Computed values

| Crystal | Space group | observed | Method | Result |
|---|---|---|---|---|
| erbium aluminate perovskite | - | - | r²SCAN | density ρ 8.05 g/cm^3; E_hull (compound itself excluded from the hull) -2 meV/atom |
| BiSI (bismuth sulfoiodide) | Pmmn | BiSI (paraelectric phase I, Pnma): density 6.75 g/cm³ (X-ray density) | r2SCAN+D4 | density ρ 5.64 g/cm^3; E_hull (compound itself excluded from the hull) 37 meV/atom |
| NaLi2VO4 | I-42m | - | r²SCAN | density ρ 2.80 g/cm^3; E_hull (compound itself excluded from the hull) 12 meV/atom; cohesive energy per atom 5.01 eV/atom |
| Cd2Cl5(CN) | Cm | - | r2SCAN+rVV10 | density ρ 2.84 g/cm^3; E_hull (compound itself excluded from the hull) 449 meV/atom; cohesive energy per atom 2.97 eV/atom |
| LaRu3B2 | P6/mmm | - | r²SCAN | density ρ 9.46 g/cm^3; E_hull (compound itself excluded from the hull) 50 meV/atom; cohesive energy per atom 6.31 eV/atom; density of states at the Fermi energy 0.62 per eV per atom |
| RbB2F7 | P1 | - | r2SCAN+rVV10 | density ρ 2.76 g/cm^3; E_hull (compound itself excluded from the hull) 9 meV/atom; cohesive energy per atom 5.13 eV/atom |
| La2C2I | P3_121 | - | GGA-PBEsol | density ρ 6.23 g/cm^3; density of states at the Fermi energy 0.41 per eV per atom |
| NaCl-type zirconium monophosphide | - | density 5.43 g/cm³ (α, X-ray) | r²SCAN | density ρ 5.48 g/cm^3; E_hull (compound itself excluded from the hull) 47 meV/atom; density of states at the Fermi energy 0.46 per eV per atom |